Calculations on Ba₂GaO₄ (I4/mmm, tetragonal) with vdW-DF2 yield a volume of 16.7 Å³/atom. Calculations on Al₂HfN₂ (R3̄m, rhombohedral) with SevenNet-0 (machine-learned potential) (remark: doubtful: it includes the strain energy of another functional's geometry) yield a formation energy of -0.89 eV/atom. With DFT-LDA, we obtain for KLi₂RbSe₂ (P4mm, tetragonal) (-3% equibiaxial strain in (110)) a lowest optical phonon at the zone centre (negative if imaginary) of 79.33 cm⁻¹, a mean electronic relative permittivity of 4.315 and a long-wavelength refractive index (mean over directions) of 2.077. With HSE06 hybrid DFT, we obtain for BaCdSb₂Sr (Cm, monoclinic) a formation energy of -1.01 eV/atom.